formula  system  theory  remark  O 1s BE shift (initial state only) vs. mean O BE of the defect-free film [eV]  initial-state contribution to the O 1s binding energy shift, referenced to the same atom with no defect present [eV]
amorphous In-Ga-Zn oxide (In:Ga:Zn = 1:1:2)  O atom (bonded to 2 In, 1 Ga and 1 Zn; 2.86 Å from the defect) at an O vacancy (charge 0; the missing O was bonded to 1 Ga and 2 Zn; nearest metals Ga at 1.5 Å, Zn at 1.6 Å, Zn at 1.7 Å, Zn at 3.2 Å and Ga at 3.3 Å)  DFT-r2SCAN  not checked against measurements; a learned potential made the glass; with the core hole its sign may differ  -0.04  -0.04
amorphous phase of In-Ga-Zn-O with 1:1:4 cation stoichiometry  O atom (bonded to 1 In, 1 Ga and 1 Zn; 3.70 Å from the defect) at an O vacancy holding two H (charge 0; as two H on metals; the missing O was bonded to 1 Ga and 2 Zn; nearest metals Zn at 1.8 Å, Zn at 1.9 Å, Ga at 2.4 Å, Zn at 3.3 Å and Ga at 3.3 Å)  DFT-r2SCAN  not checked against measurements; a learned potential made the glass; with the core hole its sign may differ  -0.17  0.04